DFT results

Within r2SCAN, Ca2LaInSi (I4mm, no. 107) ((001) in-plane biaxial strain of -1.5%) is found to have a density of states within about 0.2 eV of the Fermi level of 0.920 states/eV per atom, an energy relative to the unstrained cell of 3.404 meV/atom and a mean in-plane stress, positive in tension of -1.240 GPa.

Ta3ZrW2C3 (P3m1, no. 156) was studied in WC, where its density of states within about 0.2 eV of the Fermi level equals 0.461 states/eV per atom.

Within PBEsol, Ag2Te2Se (C2/m, no. 12) is found to have a density of states within about 0.2 eV of the Fermi level of 0.526 states/eV per atom.

Zn2Ga3AlIn2 (Immm) was studied in vdW-DF, where its density of states within about 0.2 eV of the Fermi level equals 0.394 states/eV per atom.